HfVO₄ (hafnium vanadium oxide) (space group Cmmm, #65) | r2SCAN | bulk modulus 242 GPa
MoSb12As11Te35I (space group Pm) | r2SCAN+rVV10 | ΔEf 0.0 eV/atom
CdGeN₂ (space group Pna2₁, #33) | r2SCAN+rVV10 | net magnetic moment μ 0.0 μB/atom
In₄S₃ (indium sulfide) (space group Pnnm, #58) | HSE06 | computed Eg 1.0 eV
Ni8Al2P (space group I4/mmm) | r2SCAN | net magnetic moment μ 0.0 μB/atom
Ba₈Ni₃Ta₄O₂₄ (barium nickel tantalum oxide) (space group R-3m, #166), (11-23) surface plane, spin-restricted | r2SCAN+U (remark: perhaps lowered by a distortion) | γ_surf 0.9 J/m²
Al₂TeO₆ (space group P321, #150) | HSE06 | computed Eg 5.1 eV
PdTi₉O₂₀ (palladium titanium oxide) (space group I-4, #82) | r2SCAN+U | density ρ 4.12 g/cm³ | decomposition energy ΔEd (compound minus competing phases) 34 meV/atom
MnFeGe (manganese iron germanide) (space group P-62m, #189), (10-11) surface plane | r2SCAN | workfunction 4.2 eV
HfCo4Si2 (space group P42/mnm) | r2SCAN | cell volume per atom 12 Å^3/atom
GaGeS₂ (space group P-3m1, #164) | r2SCAN+D4 | bulk modulus 34 GPa
BiSnNb2S4 (space group P21/c) | r2SCAN+rVV10 | ΔEf -0.9 eV/atom
intermetallic Y₆Pd₁₆In₇ (space group Fm-3m, #225) | r2SCAN | bulk modulus 112 GPa
hexagonal TaSi₂, (10-12) surface plane | r2SCAN | γ_surf 2.3 J/m²
Na₅VWS₈ (sodium vanadium tungsten sulfide) (space group P-4, #81), element: Na, temperature: 600, vacancies: 2 | PET-MAD corrected by r2SCAN, by classical dynamics | base-10 logarithm of the sodium tracer diffusivity D* (or its upper bound) at 600 K and 2% vacancies on the Na sublattice, by MD using a DFT-corrected machine-learning potential -4.90 cm²/s | base-10 logarithm of the partial ionic conductivity of sodium at 600 K with 2% of Na sites unoccupied (value or upper bound) 0.08 log₁₀ of S/cm | activation energy for Na diffusion with 2% Na vacancies from MD with a DFT-corrected potential 0.19 eV
Y₃C₄I₂ (space group C2/m, #12) | rev-vdW-DF2 | density ρ 5.05 g/cm³ | decomposition energy ΔEd (compound minus competing phases) 39 meV/atom | total density of states (TDOS) at EF 0.23 per eV per atom
Ti₁₀Si₅Te₂ (space group Ccce, #68) | r2SCAN | site magnetic moment (max.) 0.28 μ_B | μ_0M_s 0.00 T | Fermi-level spin polarization magnitude 0.00 % | lowest energy among non-FM spin configurations, referenced to FM -4 meV per magnetic atom
intermetallic MoRe₂Al (space group Fm-3m, #225), (211) surface plane | r2SCAN | workfunction 4.6 eV
Li₇CuGa₈S₁₆ (lithium copper gallium sulfide) (space group P-4, #81) | r2SCAN+rVV10 | density ρ 3.15 g/cm³ | decomposition energy ΔEd (compound minus competing phases) 2 meV/atom | E_coh 3.91 eV/atom
TlReO4 (space group Pbcn), (141) surface | r2SCAN+rVV10 | γ_surf 0.3 J/m²
LuY12Mg45 (space group R3m) | r2SCAN | shear modulus μ 23 GPa | Young's modulus 59 GPa
Pr₂ScGaO₆ (praseodymium scandium gallium oxide) (space group P2₁/c, #14) | r2SCAN | density ρ 6.59 g/cm³ | decomposition energy ΔEd (compound minus competing phases) 12 meV/atom
Mg₂Mo₃O₈ (magnesium molybdenum oxide) (space group P6₃mc, #186) | r2SCAN | density ρ 5.42 g/cm³ | decomposition energy ΔEd (compound minus competing phases) -57 meV/atom | E_coh 5.74 eV/atom
CaYGaGeO₆ (space group Pm, #6), (121) surface plane | r2SCAN+rVV10 | γ_surf 1.6 J/m²